We ran r2SCAN+SOC on a (110)-oriented Y2MgSe3 surface (space group I4/mmm, No. 139) (film 11.2 angstroms in thickness) (remark: doubtful: it includes the strain energy of another functional's geometry) and found that its surface energy is 0.52 J/m².
When a (110)-oriented Zn5TiZr4 surface (space group P4/mmm, No. 123) (film 9.2 angstroms in thickness) is calculated with PET-OMAD-S (machine-learned potential), the surface energy is 1.80 J/m².
When LiScZrCoCu2Al3 (space group Pm) is calculated with PET-OMat-S (machine-learned potential), the Debye temperature from elastic wave velocities is 359.9 K.
When a two-dimensional (2D) nanosheet of Mn2MgCl6 (space group C2/m, No. 12) (2-layer slab) is calculated with DFT-LDA (remark: not the ground state), the largest atomic spin magnetic moment is 4.781 μB.